DFT results

PtW3Ta4 [Pmmm, orthorhombic] | r2SCAN | Fermi-level density of states g(E_F) in the presence of SOC 0.52 per eV per atom | E_coh with spin-orbit coupling 7.48 eV/atom
In2Sr3Ge3O12 [Ia-3d, cubic] | r2SCAN | minimum Ge–O interatomic distance 1.77 Å | minimum In–O interatomic distance 2.17 Å | minimum Sr–O interatomic distance 2.52 Å